Calculated properties

compound, case, functional, remark, result
H transfer from adsorbed cyclo[CH2CH2CH2CHCHCH] to the Rh(211) surface to form adsorbed chd, "chd: 1,3-cyclohexadiene", RPBE//rev-vdW-DF2, -, activation barrier from the adsorbed reactant 0.46 eV
Ru(0001) surface reaction CF3COCHCOCF3(ad) → CF2C(O)CHC(CF3)O(ad) + F(ad), hfac: hexafluoroacetylacetonate, rev-vdW-DF2, this method missed its lab check, activation barrier from the adsorbed reactant 0.68 eV
reaction Ru(tmm)(CO)3* → Ru(tmm)(CO)2* + CO* on Ru/Si-terminated CsCl-type RuSi(110), tmm: trimethylenemethane, optB88-vdW//rev-vdW-DF2, the same calculation in rev-vdW-DF2 missed its lab check; the saddle is mainly another motion than the bond's breaking, activation barrier from the adsorbed reactant 0.83 eV; energy of the transition state relative to the gas-phase reactant 0.27 eV
the reaction SiCH3* → CH3* + Si* on Ni/Si-terminated NiSi(111), -, r2SCAN+rVV10//rev-vdW-DF2, the same calculation in rev-vdW-DF2 missed its lab check, activation barrier from the adsorbed reactant 1.14 eV
reaction MoCp(CO)3* → Mo(CO)3* + (Cp)* on Mo(110), -, rev-vdW-DF2, this method missed its lab check; DFT didn't follow the whole path, activation barrier from the adsorbed reactant 2.60 eV
transfer of one hydrogen atom from adsorbed Mo(OH)Cl4 to the Mo/N-terminated β-Mo2N(001) surface to leave adsorbed MoOCl4, -, optB88-vdW//rev-vdW-DF2, the same calculation in rev-vdW-DF2 missed its lab check, activation barrier from the adsorbed reactant 1.17 eV
surface dissociation step CH3CH2CH3* + * → CH3CHCH3* + H* on Co/Si-terminated CoSi(100), -, RPBE//rev-vdW-DF2, "the reactant is unbound in this method, so this means little", activation barrier from the adsorbed reactant 0.92 eV
*Ta(NH3)Cl2 → *Ta(HCl)(NH2)Cl on ε-TaN(10-11) (N-terminated), -, RPBE//rev-vdW-DF2, further bonds break past the saddle, activation barrier from the adsorbed reactant 2.02 eV
reaction cyclo[CH(SiI2)CHCHCHCH]* → cyclo[CH(SiI)CHCHCHCH]* + I* on Si-terminated TiSi(210) (axes b < c < a), -, optB88-vdW//rev-vdW-DF2, the same calculation in rev-vdW-DF2 missed its lab check, activation barrier from the adsorbed reactant 0.01 eV
Ir(211): cyclo[CH2CH2CH2CH2CH2CH]* → cyclo[CH2CH2CH2CH2CHCH]* + H*, -, RPBE//rev-vdW-DF2, -, activation barrier from the adsorbed reactant 0.50 eV
fragmentation of surface-bound Ti(cyclo[CCHCHCHCHCH])(C6H6) into Ti(C6H6) and cyclo[CCHCHCHCHCH] adsorbates on aluminum-terminated Al3Ti(110), -, r2SCAN+rVV10//rev-vdW-DF2, the same calculation in rev-vdW-DF2 missed its lab check, activation barrier from the adsorbed reactant 0.08 eV
"OH_ads → H_ads + O_ads on IrAl(110), Al/Ir-terminated", -, RPBE//rev-vdW-DF2, -, activation barrier from the adsorbed reactant 0.90 eV
Cp(ads) → cyclo[CCHCHCHCH](ads) + H(ads) on the Si-terminated (10-12) surface of NbSi2, -, RPBE//rev-vdW-DF2, -, activation barrier from the adsorbed reactant 0.86 eV
surface dissociation step CH2NH* + * → CHNH* + H* on N/Ti-terminated TiN(100), -, r2SCAN+rVV10//rev-vdW-DF2, the same calculation in rev-vdW-DF2 missed its lab check, activation barrier from the adsorbed reactant 1.12 eV; energy of the transition state relative to the gas-phase reactant -0.02 eV
elementary step CH2NC* → CH2* + CN* on CoAl(110) with mixed Al/Co termination, -, rev-vdW-DF2, "this method missed its lab check; the program warned about an electronic state; the barrier may be far too high, as the path may not begin at the reactant's lowest pose", activation barrier from the adsorbed reactant 0.68 eV
SiH2N(CH3)2* dissociation into SiHN(CH3)2* and H* on the Si-terminated C49-TiSi2(021) surface (a < c < b), -, r2SCAN+rVV10//rev-vdW-DF2, the same calculation in rev-vdW-DF2 missed its lab check, activation barrier from the adsorbed reactant 0.27 eV
"Cl atom transfer from adsorbed SiClOH to the Si-terminated Mo5Si3(110) surface, leaving SiOH*", -, RPBE//rev-vdW-DF2, -, activation barrier from the adsorbed reactant 0.88 eV
the reaction CNH2* → NH2* + C* on Si-terminated Mo3Si(110), -, rev-vdW-DF2, this method missed its lab check, activation barrier from the adsorbed reactant 1.26 eV
the reaction CH3C* → CH3* + C* on Sc/Si-terminated ScSi(010) (axes c < a < b), -, r2SCAN+rVV10//rev-vdW-DF2, the same calculation in rev-vdW-DF2 missed its lab check, activation barrier from the adsorbed reactant 1.52 eV
the reaction AlH(CH3)2I* → AlH(CH3)2* + I* on Al-terminated Al3Ta(110), -, RPBE//rev-vdW-DF2, "the barrier may be too low, as DFT didn't follow the whole path", activation barrier from the adsorbed reactant 0.71 eV
CH3CHCHC* → CH2CHCHC* + H* on the Al-terminated θ-CuAl2(001) surface, -, optB88-vdW//rev-vdW-DF2, the same calculation in rev-vdW-DF2 missed its lab check, activation barrier from the adsorbed reactant 1.18 eV
the reaction SiF2N(CH3)2* → N(CH3)2* + SiF2* on Si-terminated NiSi2(111), -, r2SCAN+rVV10//rev-vdW-DF2, the same calculation in rev-vdW-DF2 missed its lab check, activation barrier from the adsorbed reactant 0.64 eV
reaction Pt(CH3C(O)CHC(CH2)O)(acac)* → Pt(acac)* + CH3C(O)CHC(CH2)O* on Si-terminated PtSi(011) (axes b < a < c), acac: acetylacetonate, RPBE//rev-vdW-DF2, "the barrier may be far too high, as the path may not begin at the reactant's lowest pose", activation barrier from the adsorbed reactant 0.57 eV
reaction Ni(acac)2* → Ni(CH3C(O)CC(CH3)O)(acac)* + H* on Al/Ni-terminated NiAl(110), acac: acetylacetonate, r2SCAN+rVV10//rev-vdW-DF2, the same calculation in rev-vdW-DF2 missed its lab check; a much lower path may exist, activation barrier from the adsorbed reactant 2.19 eV; energy of the transition state relative to the gas-phase reactant -0.15 eV
the reaction Al(CH3)I* → Al(CH3)* + I* on Al/Sc-terminated Al3Sc(111), -, r2SCAN+rVV10//rev-vdW-DF2, the same calculation in rev-vdW-DF2 missed its lab check, activation barrier from the adsorbed reactant 0.05 eV
elementary step CHC(O)CF(O)O* + * → CHC(O)CFO* + O* on Cu(111), -, RPBE//rev-vdW-DF2, -, activation barrier from the adsorbed reactant 0.21 eV
"surface reaction SiIN(C(CH3)(NCH3))(CH3)(ads) → SiN(C(CH3)(NCH3))(CH3)(ads) + I(ads) on RhSi(011) (MnP structure, Si termination, b < a < c)", -, optB88-vdW//rev-vdW-DF2, the same calculation in rev-vdW-DF2 missed its lab check, activation barrier from the adsorbed reactant 0.28 eV
*SiH3SiH2SiH2 → *SiH2SiH2 + *SiH3 on the Si-terminated (112) facet of tetragonal-phase WSi2, -, rev-vdW-DF2, this method missed its lab check, activation barrier from the adsorbed reactant 0.73 eV